With B3LYP-D4/C-PCM, we obtain for ScCl2(H2O)-NHSc(OH)2(H2O)(aq) (prior to attack on the bond marked by the dash) a Sc(central)–N(leaving) bond length of 2.129 Å. Calculations on the (N_O–Zn_In) defect complex in bixbyite indium sesquioxide (ground-state configuration in each charge state) with hybrid DFT (HSE06) (remark: not checked against measurements) yield a hydrostatic strain-induced shift in formation energy for charge state q = +4 at ΔV/V = -1.5%, with E_F at the valence band maximum of 263 meV, a hydrostatic strain-induced shift in formation energy for charge state q = +4 at ΔV/V = +1.5%, with E_F at the valence band maximum of -272 meV, a ΔE_f at -2% biaxial strain in the (001) plane, lowest-energy defect orientation, q = +4, E_F = E_VBM of 368 meV, a ΔE_f at +2% biaxial strain in the (001) plane, lowest-energy defect orientation, q = +4, E_F = E_VBM of -344 meV, a formation enthalpy change of the defect in charge state +4 with uniaxial loading along [110] to -1% strain, preferred orientation, Fermi energy at the valence-band edge of 37 meV and a formation enthalpy change of the defect in charge state +4 with uniaxial loading along [110] to +1% strain, preferred orientation, Fermi energy at the valence-band edge of -89 meV. With r²SCAN+rVV10, we obtain for the reaction Zr* + F* + HCOOH(g) → Zr(HCOO)* + HF(g) at a top Zr atom (originally bonded to 6 F; already out on the surface, 6.4 Å from its lattice site) on fluorinated m-ZrO2(-111) with 18.0 F/nm² (on a reconstructed surface, cell area 1.33 nm²) (remark: not checked against measurements; includes a rearrangement of the surface; the surface has many rebuilt forms, and lower ones may exist; the surface is metastable, as it has a lower form) a reaction energy for uptake of the ligand of -0.46 eV. With r²SCAN+rVV10, we obtain for a surface O atom (bonded to H and 2 Al, and to Mg of the adsorbate; donating an H bond to O; 1.3 Å below the adsorbate-free surface's top heavy atom) beside adsorbed MgCp2 (with a ligand detached from its metal) on amorphous Al2O3 bearing 7.2 OH groups per square nanometer (at a coverage of 0.90/nm²) (remark: one small patch, and a learned potential made the glass; the surface is metastable, as it has a lower form; partly dissociated, with a bond stretched by over 18%; a bond of the surface opens) an O-H bond distance of 0.99 Å, a distance from O to its nearest bonded Al neighbour of 1.88 Å, a max. O-Al bond distance of 1.93 Å, a surface–adsorbate O–Mg bond length of 2.19 Å and a H···O distance of the donated hydrogen bond of 1.83 Å. Calculations on the loss of one Cl atom from adsorbed AlHCl2 to the Al/Ru-terminated RuAl(110) surface, leaving AlHCl* and Cl* with harmonic transition-state theory on rev-vdW-DF2 (remark: this method missed its lab check on barriers) yield a log10(k_1/s⁻¹), forward step, T = 200 °C of 11.3, a log10(k_1/s⁻¹), forward step, T = 300 °C of 11.6, a log10(k_1/s⁻¹), forward step, T = 400 °C of 11.7, a log10(k_rev/s⁻¹) at 300 °C, per site at unit coverages of 10.0 and a log10 of the reactive uptake coefficient per gas-surface collision at T = 300 °C of 0.0. With ωB97M-V//r²SCAN+rVV10, we obtain for InMe3 adsorbed on Ge(111), with one H on each top Ge atom (coverage 0.80 per nm², reacted: split into InC2H6 (on Ge) and CH4 (with H from the surface, unbound), 1 In-C bond opened) (remark: not checked against measurements; other products may be lower) a reactive adsorption energy E_ads vs. gas-phase adsorbate (more negative = stronger binding) of -1.59 eV. Calculations on the (Ta_Hf–N_i) defect complex in monoclinic hafnium dioxide (charge -3, spin 1/2, about C1 symmetry, nucleus: Hf with 7 O at 2.04 to 2.65 Å and 1 N at 2.14 Å, 3.02 Å from the atom with the most spin) with DD-PBE0 on HSE06 geometries yield an atomic spin population (Voronoi partitioning) of 0.039 electrons. With PBEsol on rescaled r²SCAN geometries, we obtain for a suspended (010)-oriented film, 1.7 nm in thickness, of hafnium disilicide [Cmcm] (11 atomic layers thick, terminated on each side by Si 2.10 Å above the next Hf plane before relaxation, current in the [001] direction at 300 K) (remark: not checked against measurements) a Sharvin conductance per width G_Sh/W at a Fermi-level offset of -0.2 eV of 13.4 G₀/nm, a Sharvin conductance per width G_Sh/W at a Fermi-level offset of -0.1 eV of 13.2 G₀/nm, a Sharvin conductance per width G_Sh/W at a Fermi-level offset of +0.1 eV of 11.0 G₀/nm and a Sharvin conductance per width G_Sh/W at a Fermi-level offset of +0.2 eV of 10.8 G₀/nm. With r²SCAN+rVV10//rev-vdW-DF2, we obtain for HI* dissociation into H* and I* on CH2CHCH2-covered Rh(111) (CH2CHCH2 coverage 3.0 nm⁻²) (slab cell with a surface area of 1.01 nm²) (remark: the same calculation in rev-vdW-DF2 missed its lab check on clean surfaces' barriers; any barrier to entering the layer is left out; the saddle is mainly another motion than the bond's breaking; the slab's lower magnetic state isn't used) a transition-state energy relative to the gas-phase reactant of -0.64 eV. With PBEsol on HSE06 geometries, we obtain for W_C in cubic diamond (carbon) (charge -1, spin 1/2, about D2d symmetry, nucleus: W with 12 C at 1.86 to 2.60 Å, part of the defect and with the most spin) (remark: transition-metal guests' couplings missed their lab check; the orbital term is left out, and may be large; the isotropic part lacks core polarization) an anisotropic ¹⁸³W hyperfine coupling constant b (A∥ = a + 2b) of 23.1 MHz. Calculations on an O atom (in C2H6AlO; bonded to H and Al; accepting an H bond from O) of the adsorbed product of the step O-AlEt2* + H2O → O-AlEt(OH)* + C2H6 (earlier: AlEt3 monomer binds at O-H and loses Et as C2H6) on amorphous InGaZnO4 with 6.9 OH per nm² (coverage 0.86 per nm²) with PBEsol ΔSCF on r²SCAN+rVV10 geometries (remark: not checked against measurements; one small patch, and a learned potential made the glass; the surface is metastable, as it has a lower form; the product may have lower forms) yield an oxygen 1s core-electron binding energy shift (ΔCEBE) from O bonded to 2 H in gaseous H2O of -4.26 eV. Calculations on Y_Ge in hexagonal germanium oxide (charge +1, spin 1, about C1 symmetry, nucleus: Y with 7 O at 2.01 to 2.87 Å, part of the defect, 3.27 Å from the atom with the most spin) with hybrid DFT (HSE06) (remark: a lower, rearranged state exists; the ground state is unsure; the isotropic part lacks core polarization) yield a smallest-magnitude principal component of A(⁸⁹Y) of 2.69 MHz, a ⁸⁹Y hyperfine A-tensor eigenvalue of second-largest magnitude of 2.78 MHz and a largest-magnitude principal value of the ⁸⁹Y hyperfine tensor of 2.91 MHz.